Simulation summary

## Ar solute atom in the [001]-tilt Σ5 (210) symmetric grain boundary of bcc Mo, one solute per 0.89 nm² of boundary area
r2SCAN results
remark: only its sign was checked against measurements
free-surface minus interface segregation energy per solute atom (Rice-Wang, negative = embrittling), with the most stable site on either fracture surface: -6.51 eV
ΔW_sep (solute at its lowest-energy fracture-surface site): -1.17 J/m^2